Calculated properties

[r2SCAN+rVV10] near-interface As dangling-bond trap with Al, Ga and In back bonds (one of each) for Al2O3 on As-terminated In0.5Ga0.5As(001), 1.0 Å into the In0.5Ga0.5As from interface 2, the lower As-terminated (001) face of In0.5Ga0.5As against Al2O3, total charge 0, reaction: As-H + HF → As-F + H2 (remark: one path at one site in one model; an end point may not be fully relaxed; not checked against measurements): product-state energy referenced to the isolated neutral passivated defect and gaseous HF = 0.60 eV, total-energy change from separated reactants to separated products = 0.24 eV
[HISS] a Si dangling bond (backed by two O and one Si) near the interface of SiO2 on Si(110), 1.4 Å into the amorphous SiO2 from interface 1, total charge 0, reaction: Si-H + HF → Si-F + H2 (remark: one path at one site in one model; the products have a lower arrangement; not checked against measurements): product-state energy referenced to the isolated neutral passivated defect and gaseous HF = -0.85 eV
[HSE06 hybrid DFT] trivalent Si center back-bonded to two N atoms and one O atom near the Si(001)/Si2N2O interface, 3.5 Å into the amorphous Si2N2O from interface 1, total charge 0, reaction: Si-H + HF → Si-F + H2 (remark: one path at one site in one model; the products have a lower arrangement; not checked against measurements): product-state energy referenced to the isolated neutral passivated defect and gaseous HF = -0.25 eV
[HISS] near-interfacial Si DB (back bonds to 2 O and 1 Si) in the SiO2/Si0.75Ge0.25(110) structure with Si0.75Ge0.25 constrained in-plane to the Si lattice, 1.4 Å into the amorphous SiO2 from interface 1, total charge 0, reaction: Si-H + HF → Si-F + H2 (remark: one path at one site in one model; the products have a lower arrangement; not checked against measurements): product-state energy referenced to the isolated neutral passivated defect and gaseous HF = -0.85 eV
[HISS] near-interface Si dangling-bond defect (two Ge neighbors, one Si neighbor) in HfO2/SiO2/strained Si0.75Ge0.25(001) (lattice-matched in plane to Si), 0.6 Å into the Si0.75Ge0.25 from interface 4, the lower (001) face of Si0.75Ge0.25 against SiO2, total charge 0, reaction: Si-H + HF → Si-F + H2 (remark: one path at one site in one model; the products have a lower arrangement; not checked against measurements): product-state energy referenced to the isolated neutral passivated defect and gaseous HF = -0.21 eV